Computed values

Calculations on S bound to the N vacancy in titanium mononitride (Fm$\bar{3}$m) (S adjacent to 6 Ti) with r²SCAN yield a lowest of the three local vibrational mode energies of S (host atoms fixed) of 53 meV, a S vibrational energy ħω (middle of three modes, frozen host lattice) of 53 meV and a highest vibrational mode energy ħω of S (host atoms fixed) of 53 meV.
Calculations on S bound to the Si vacancy in nickel monosilicide (Pnma) (S coordination: 6 Ni + 2 Si) with r²SCAN yield a lowest of the three local vibrational mode energies of S (host atoms fixed) of 29 meV, a S vibrational energy ħω (middle of three modes, frozen host lattice) of 34 meV and a highest vibrational mode energy ħω of S (host atoms fixed) of 40 meV.
Calculations on diffusion of interstitial S in metallic rhodium (Fm$\bar{3}$m) (highest saddle point along the three-dimensional migration path, S with 4 Rh in its first coordination shell) with r²SCAN yield an energy ħω of the lower of the two S modes transverse to the diffusion path (frozen lattice) of 68 meV and a higher vibrational energy ħω of S perpendicular to the migration path (host atoms fixed) of 68 meV.
Calculations on S$_{i}$ in nickel monoaluminide (Pm$\bar{3}$m) (S at its preferred site, with 4 Ni and 2 Al in its coordination shell) with r²SCAN yield a lowest of the three local vibrational mode energies of S (host atoms fixed) of 31 meV, a S vibrational energy ħω (middle of three modes, frozen host lattice) of 50 meV and a highest vibrational mode energy ħω of S (host atoms fixed) of 59 meV.
Calculations on diffusion of interstitial S in copper (Fm$\bar{3}$m) (highest saddle point for 3D diffusion, S coordinated by 6 Cu, host Cu displaced from lattice sites) with r²SCAN yield an energy ħω of the lower of the two S modes transverse to the diffusion path (frozen lattice) of 28 meV and a higher vibrational energy ħω of S perpendicular to the migration path (host atoms fixed) of 64 meV.
With r²SCAN, we obtain for S trapped at a vacancy of Al in TiAl (P4/mmm) (S next to 8 Ti and 4 Al) (remark: run without spin, though r2SCAN would give the crystal moments) a lowest of the three local vibrational mode energies of S (host atoms fixed) of 15 meV, a S vibrational energy ħω (middle of three modes, frozen host lattice) of 15 meV and a highest vibrational mode energy ħω of S (host atoms fixed) of 15 meV.
Calculations on diffusion of interstitial S in molybdenum (Im$\bar{3}$m) (highest saddle point along the three-dimensional migration path, S with 6 Mo in its first coordination shell) with r²SCAN yield an energy ħω of the lower of the two S modes transverse to the diffusion path (frozen lattice) of 59 meV and a higher vibrational energy ħω of S perpendicular to the migration path (host atoms fixed) of 64 meV.
With r²SCAN, we obtain for S$_{i}$ in titanium disilicide (Fddd) (energetically most favorable site, S dislodges Si and takes its place, 5 Ti and 4 Si around S, host Si moved off regular sites) a lowest of the three local vibrational mode energies of S (host atoms fixed) of 29 meV, a S vibrational energy ħω (middle of three modes, frozen host lattice) of 29 meV and a highest vibrational mode energy ħω of S (host atoms fixed) of 35 meV.